DFT results

Formula, Symmetry, Functional, Remark, Result
Sn2Ti6N, "Fm-3m, #225", r²SCAN, -, "ħω_p (intraband, unscreened) 1.92 eV; lowest plasmon excitation energy 16.48 eV; solar absorptivity of the opaque material 45 %; visible transmittance T_vis at a film thickness of 10 nm 25 %; mean interband ε″ (800–2500 nm) 42"
BaPt(CN)4·4H2O, "C2/c, #15", r2SCAN+rVV10, -, mean atoms-in-molecules (AIM) basin volume for Ba 24.0 Å³; mean atoms-in-molecules (AIM) basin volume for Pt 18.1 Å³; mean atoms-in-molecules (AIM) basin volume for C 10.6 Å³; mean atoms-in-molecules (AIM) basin volume for O 17.1 Å³; mean atoms-in-molecules (AIM) basin volume for N 20.6 Å³; mean atoms-in-molecules (AIM) basin volume for H 2.2 Å³
Au6Ca5Ba, "P2/m, #10", r²SCAN, -, width of the hyperbolic region 0.00 eV; mean interband ε″ (800–2500 nm) 17
Ag6Au3Sn, P21/m, r²SCAN, -, shortest Ag–Ag distance 2.86 angstrom; Ag–Au nearest-neighbor distance 2.88 angstrom; Ag–Sn nearest-neighbor distance 2.90 angstrom
Y2LaP, "R-3m, #166", r2SCAN+rVV10, -, volume 30.9 Å³/atom
Rh2InGe, Pmmn, r²SCAN, "metallic, and in good metals electrons carry most of the heat", K/G 2.92; longitudinal sound velocity 4.77 km/s; transverse sound velocity 2.32 km/s; average sound velocity 2.60 km/s; T_Debye 300 K; glass limit of κ_lat 0.79 W m-1 K-1
Pb3Cs4Cl10, "I4/mmm, #139", HSE06, -, calculated min. direct gap 2.96 eV; calculated band gap with SOC 1.86 eV; calculated min. direct gap (incl. SOC) 1.86 eV
Al3Hf5C, "P63/mcm, #193", r²SCAN, -, volume-normalised absorption cross-section of a small spherical particle in water over 400–700 nm 17 μm²/μm³; volume-normalised absorption cross-section of a small spherical particle in water over 700–1350 nm 5.3 μm²/μm³